Computed values

r2SCAN gives tetragonal YOF (space group P4/nmm) a mass per unit volume of 5.14 g cm⁻³, an energy relative to competing phases of 17 meV/atom and an atomization energy per atom of 6.81 eV/atom. Experiment gives YOF (rhombohedral, R-3m) a density of 5.23 g/cm³ (powder, X-ray density, X-ray diffraction).
HSE06 with spin-orbit coupling where it matters, at 300 K predicts that Al2Ga4O9 (space group C2/m, #12) (carriers: electrons) has a density of states effective mass for electrons m_de with the HSE06 hybrid functional of 0.36 mₑ.